Calculated properties

r2SCAN+rVV10 run on bare InP(110) surface, neutral Zn atom on In's site, 1.47 nm² simulation cell finished: Bader charge of the Zn atom (in the top atomic layer) = 0.62 e, Bader charge of the Zn atom (in the second atomic layer) = 0.67 e, Bader charge of the Zn atom (in the third atomic layer) = 0.68 e, Bader charge of the Zn atom (in the fourth atomic layer) = 0.69 e, Bader charge of the Zn atom (in the sixth atomic layer) = 0.69 e
transition-state theory on ωB97M(2)//PBE0-D3(BJ) run on the gas-phase reaction Si(NEt2)4 → SiH(NEt2)3 + EtN=CHMe (remark: not checked against measurements) finished: log10 of the first-order rate coefficient at the high-pressure limit, in s⁻¹, at 200 °C = -23.1, log10 of the first-order rate coefficient at the high-pressure limit, in s⁻¹, at 300 °C = -16.7, log10 of the first-order rate coefficient at the high-pressure limit, in s⁻¹, at 400 °C = -12.2